{"formula": "bare Ru(0001)", "case": "reaction Ru(tmm)(CO)3 → Ru(tmm)(CO)3* (between the inhibitors; Ru(tmm)(CO)3 = tricarbonyl(trimethylenemethane)ruthenium) at a full inhibitor layer of (dimethylamino)dimethyl(octyl)silane (bound by SiMe2(nOct)(NMe2) → SiC12H28N* + ½ H2; 1.9 per nm²), less one molecule per cell,, 1.57 nm² cell", "xc": "rev-vdW-DF2//r2SCAN+rVV10", "remark": "not checked against measurements; the reference layer relaxed to a lower form", "ΔE_rxn (separated reactants → adsorbed products) [eV]": -2.78}
{"formula": "bare Mo(110) slab", "case": "reaction MoF6 → MoF4* + F* + F* at a full inhibitor layer of bis(dimethylamino)dimethylsilane (bound by SiMe2(NMe2)2 → SiC6H17N2* + ½ H2; 2.0 per nm²), less one molecule per cell,, lateral cell area: 1.54 nm²", "xc": "rev-vdW-DF2//r2SCAN+rVV10", "remark": "not checked against measurements", "ΔE_rxn (separated reactants → adsorbed products) [eV]": -5.25}
{"formula": "disordered RuO2 layer on Ru(0001), with 3.8 OH per nm² (a model of ruthenium's native oxide)", "case": "reaction Ru(tmm)(CO)3 → Ru(tmm)(CO)2* + CO (Ru(tmm)(CO)3 = tricarbonyl(trimethylenemethane)ruthenium) at a full inhibitor layer of pyridine (bound by pyridine → pyridine*; 1.9 per nm²), 1.57 nm² cell", "xc": "r2SCAN+rVV10", "remark": "not checked against measurements; one patch of a glass that a learned potential made; the reference layer relaxed to a lower form", "reaction energy from the separated reactants to the separated products [eV]": 0.44}
{"formula": "NH2- and H-passivated Si(100)-(2×1) with one of each on every dimer and the NH2 groups lined up on a single side of the row", "case": "reaction Si-H* + MoOCl4 → Si-MoOCl3* + HCl, lateral cell area: 1.18 nm²", "xc": "HSE06-D3(BJ)//r2SCAN+rVV10", "remark": "not checked against measurements", "ΔE_rxn (separated reactants → adsorbed products) [eV]": -1.09, "reaction energy from the separated reactants to the separated products [eV]": -0.99, "ΔE_des (gaseous product) [eV]": 0.10}
{"formula": "amorphous SiO2 with 4.1 OH per nm²", "case": "reaction O-H* + RuO4 → O-RuO3(OH)* at a full inhibitor layer of (dimethylamino)dimethyl(octyl)silane (bound by SiMe2(nOct)(NMe2) + H* → SiC10H23* + C2H7N; 2.8 per nm²), 1.45 nm² cell", "xc": "rev-vdW-DF2//r2SCAN+rVV10", "remark": "not checked against measurements; one patch of a glass that a learned potential made; the slab has a lower form", "ΔE_rxn (separated reactants → adsorbed products) [eV]": 1.46}
{"formula": "amorphous HfO2 with 6.7 OH per nm²", "case": "reaction O-H* + Y(MeCp)3 → O-Y(MeCp)2* + MeCpH (Y(MeCp)3 = tris(methylcyclopentadienyl)yttrium), 1.19 nm² cell", "xc": "ωB97M-V//r2SCAN+rVV10", "remark": "not checked against measurements; one patch of a glass that a learned potential made", "reaction energy from the separated reactants to the separated products [eV]": -1.86}
{"formula": "Si0.5Ge0.5(100)-(2×1) slab with one H adsorbed on each atom of the surface dimers", "case": "reaction Si-H* + MoOCl4 → Si-(MoOCl4·H)*, lateral cell area: 1.22 nm²", "xc": "optB88-vdW//r2SCAN+rVV10", "remark": "not checked against measurements; one random arrangement of the alloy", "ΔE_rxn (separated reactants → adsorbed products) [eV]": -0.62}
{"formula": "clean TiN(100)", "case": "reaction Mo(CO)6 → Mo(CO)5* + CO* at a full inhibitor layer of acetic acid (bound by AcOH → C2H3O2* + ½ H2; 5.6 per nm²), less one molecule per cell,, lateral cell area: 1.78 nm²", "xc": "optB88-vdW//r2SCAN+rVV10", "remark": "not checked against measurements", "ΔE_rxn (separated reactants → adsorbed products) [eV]": -0.55}
{"formula": "wurtzite CoO(0001) with 5.7 bridging OH per nm² (a model of cobalt's native oxide)", "case": "reaction HfCp2Me2 → Hf(C5H5)2Me* + Me* (HfCp2Me2 = bis(cyclopentadienyl)dimethylhafnium), 1.40 nm² cell", "xc": "HSE06-D3(BJ)//r2SCAN+rVV10", "remark": "not checked against measurements", "annealed-surface reaction energy, separated reactants to adsorbed products [eV]": -1.57}
{"formula": "β-Si3N4(0001) with 6.0 OH and 6.0 NH per nm², carrying the product of O-H* + MoCp2H2 → O-MoH(C5H5)2* + H2", "case": "reaction MoH(C5H5)2* + H2 → MoH2(C5H5)* + CpH, 1.50 nm² cell", "xc": "ωB97M-V//r2SCAN+rVV10", "remark": "not checked against measurements; the gaseous product is hardly bound there; the slab has a lower form", "ΔE_rxn (separated reactants → adsorbed products) [eV]": 2.59}
{"formula": "CoSi2(111) terminating in a Si-Co-Si sandwich layer, without adsorbates", "case": "reaction MoCl5 → MoCl4* + Cl* at a full inhibitor layer of (dimethylamino)trimethylsilane (bound by SiMe3(NMe2) → SiC5H14N* + H*; 2.7 per nm²), lateral cell area: 1.10 nm²", "xc": "r2SCAN+rVV10", "remark": "not checked against measurements; includes a rearrangement of the surface; other bonds change too; the inhibitors move aside, over an unknown barrier", "ΔE_rxn (separated reactants → adsorbed products) [eV]": -2.57}
{"formula": "bare W(110) slab", "case": "reaction PC8H19O3* → C8H18 + PHO3* at a full inhibitor layer of octylphosphonic acid (bound by OctPO3H2 → PC8H18O3* + ½ H2; 5.4 per nm²), lateral cell area: 1.48 nm²", "xc": "optB88-vdW//r2SCAN+rVV10", "remark": "r2SCAN+rVV10 missed its lab check on layers' densities and losses; other bonds change too; the products may lie far above their lowest places", "E_rxn, adsorbed final state [eV]": -0.50}
{"formula": "a-Ta2O5 (4.7 OH/nm²)", "case": "reaction MoCl5 → MoCl4* + Cl* at a full inhibitor layer of trimethoxy(propyl)silane (bound by Si(nPr)(OMe)3 + H* → SiC5H13O2* + CH4O; 1.6 per nm²), lateral cell area: 1.27 nm²", "xc": "optB88-vdW//r2SCAN+rVV10", "remark": "not checked against measurements; in the adsorbed product the ligand only bridges to the surface; one patch of a glass that a learned potential made; the slab has a lower form", "ΔE_rxn (separated reactants → adsorbed products) [eV]": -1.29}
{"formula": "fully H-covered 4H-SiC(0001) with one adatom on each top Si site", "case": "reaction Si-H* + MoCl5 → Si-Cl* + MoHCl4, lateral cell area: 0.98 nm²", "xc": "HSE06-D3(BJ)//r2SCAN+rVV10 with a ωB97M-V cluster correction", "remark": "not checked against measurements; on the hexagonally stacked one of this polytype's two terraces", "ΔE_rxn (separated reactants → adsorbed products) [eV]": -1.20, "reaction energy from the separated reactants to the separated products [eV]": -0.66, "ΔE_des (gaseous product) [eV]": 0.54}
{"formula": "amorphous Al2O3 at 7.2 OH·nm⁻² bearing the O-Ru(EtCp)* species left when Ru(EtCp)(NC4H4) reacts with O-H* and loses its pyrrolyl ligand as pyrrole", "case": "reaction Ru(EtCp)* + H2 → RuH* + EtCpH, lateral cell area: 1.11 nm²", "xc": "rev-vdW-DF2//r2SCAN+rVV10", "remark": "not checked against measurements; one patch of a glass that a learned potential made; the precursor's own reaction is doubtful; the reference surface relaxed to a lower form; the slab has a lower form", "reaction energy from the separated reactants to the separated products [eV]": 3.79, "reaction energy from the separated reactants to the separated products, with the surface annealed [eV]": 3.24}
{"formula": "amorphous MoO3 with 4.1 OH per nm² (a model of molybdenum's native oxide), carrying the product of Mo(cht)(CO)3 → Mo(cht)(CO)2* + CO", "case": "reaction Mo(cht)(CO)2* + H2 → Mo(cht)(CO)(H2)* + CO, 1.46 nm² cell", "xc": "HSE06-D3(BJ)//r2SCAN+rVV10", "remark": "not checked against measurements; one patch of a glass that a learned potential made; the precursor's own reaction is doubtful", "reaction energy from the separated reactants to the separated products [eV]": 0.84}
{"formula": "OH-terminated hexagonal La2O3(0001) at a coverage of 10.0 OH nm⁻²", "case": "reaction [C4H9S]* + HfCl4 → Cl* + [C4H9S]HfCl3 at a full inhibitor layer of butanethiol (bound by BuSH + OH* → C4H9S* + H2O; 5.8 per nm²), lateral cell area: 1.20 nm²", "xc": "r2SCAN+rVV10", "remark": "not checked against measurements; other bonds change too; the slab has a lower form; the surface has many forms, and lower ones may exist", "ΔE_rxn (separated reactants → adsorbed products) [eV]": 1.76, "reaction energy from the separated reactants to the separated products [eV]": 0.01}
{"formula": "distorted cubic TaN(100), bare", "case": "reaction HfCp(NMe2)3 → C11H22HfN3* + H* (by C-H scission, on the surface's metal atoms; HfCp(NMe2)3 = (cyclopentadienyl)tris(dimethylamido)hafnium), lateral cell area: 1.54 nm²", "xc": "rev-vdW-DF2//r2SCAN+rVV10", "remark": "not checked against measurements; a structure isn't fully relaxed; its electronic state is in doubt; the ideal slab's distortion is peculiar to this cell", "ΔE_rxn (separated reactants → adsorbed products) [eV]": -3.35}
{"formula": "native oxide of tungsten, modeled as amorphous WO3 with 4.1 OH per nm²", "case": "reaction C2H3O2* + H2 → AcOH + H* at a full inhibitor layer of acetic acid (bound by AcOH + OH* → C2H3O2* + H2O; 3.4 per nm²), lateral cell area: 1.46 nm²", "xc": "ωB97M-V//r2SCAN+rVV10", "remark": "r2SCAN+rVV10 missed its lab check on layers' densities and losses; one patch of a glass that a learned potential made; other bonds change too; the reference surface relaxed to a lower form", "reaction energy from the separated reactants to the separated products [eV]": 0.71}
{"formula": "a-InGaZnO4 (6.9 OH/nm²)", "case": "reaction O-H* + Hf(OtBu)4 → O-Hf(OtBu)3* + tBuOH (Hf(OtBu)4 = tetrakis(tert-butoxo)hafnium), lateral cell area: 2.33 nm²", "xc": "optB88-vdW//r2SCAN+rVV10", "remark": "not checked against measurements; one patch of a glass that a learned potential made; the slab has a lower form", "ΔE_rxn (separated reactants → adsorbed products) [eV]": -2.77, "reaction energy from the separated reactants to the separated products [eV]": -2.01, "ΔE_des (gaseous product) [eV]": 0.75}
{"formula": "amorphous Si2N2O functionalized with NH2 at 1.7/nm², OH at 3.4/nm² and NH at 3.4/nm²", "case": "reaction O-H* + RuCp2 → O-Ru(C5H5)* + CpH (RuCp2 = bis(cyclopentadienyl)ruthenium), lateral cell area: 1.18 nm²", "xc": "HSE06-D3(BJ)//r2SCAN+rVV10", "remark": "not checked against measurements; its edge-sharing tetrahedra may be unusually reactive; one patch of a glass that a learned potential made; the slab has a lower form", "ΔE_rxn (separated reactants → adsorbed products) [eV]": 0.77, "reaction energy from the separated reactants to the separated products [eV]": 2.32, "ΔE_des (gaseous product) [eV]": 1.54}
{"formula": "bare Cu(111) slab", "case": "reaction [C3H3N2]* + Ru(tmm)(CO)3 → [C3H3N2]Ru(tmm)(CO)2* + CO (Ru(tmm)(CO)3 = tricarbonyl(trimethylenemethane)ruthenium) at a full inhibitor layer of imidazole (bound by imidazole → C3H3N2* + ½ H2; 6.1 per nm²), less one molecule per cell,, lateral cell area: 1.48 nm²", "xc": "optB88-vdW//r2SCAN+rVV10", "remark": "not checked against measurements", "ΔE_rxn (separated reactants → adsorbed products) [eV]": 0.61}
{"formula": "bare Co(0001) slab", "case": "reaction CoCp(CO)2 → Co(CO)2* + C5H5* (CoCp(CO)2 = dicarbonyl(cyclopentadienyl)cobalt) at a full inhibitor layer of aniline (bound by aniline → C6H6N* + ½ H2; 2.0 per nm²), less one molecule per cell,, lateral cell area: 1.47 nm²", "xc": "rev-vdW-DF2//r2SCAN+rVV10", "remark": "not checked against measurements; other bonds change too", "ΔE_rxn (separated reactants → adsorbed products) [eV]": -1.84}
{"formula": "bare NiAl(110)", "case": "reaction MoO2Cl2 → MoO2Cl2* (between the inhibitors) at a full inhibitor layer of butanethiol (bound by BuSH → C4H9S* + ½ H2; 6.5 per nm²), less one molecule per cell,, 0.92 nm² cell", "xc": "rev-vdW-DF2//r2SCAN+rVV10", "remark": "not checked against measurements; the reference layer relaxed to a lower form", "ΔE_rxn (separated reactants → adsorbed products) [eV]": -1.69}